| formula | space group | method | computed E_gap [eV] |
|---|---|---|---|
| SrZrO2Se | P4mm | DFT-HSE06 | 3.32 |